When the (001) surface of Ba$_3$Sc$_2$O$_6$ (space group I4/mmm, #139) is calculated with band alignment in G0W0 (on r2SCAN's bands), the E$_v$(CdTe) − E$_v$ (G0W0, lowest-energy facet) is -1.11 eV, the G0W0 limiting barrier height from CdTe is -1.11 eV and the E$_{CBM}$ − E$_{CBM}$(CdTe) for the most stable facet in G₀W₀ is 3.12 eV.